First-principles data

## Sc$_4$TaP$_3$N$_2$ (Imm2)
r2SCAN meta-GGA results
remark: doubtful: the cell and its end members may not have kept one structure
energy relative to the composition-weighted average of Sc$_4$TaN$_5$ and Sc$_4$TaP$_5$ in their Immm forms: 265.0 meV atom⁻¹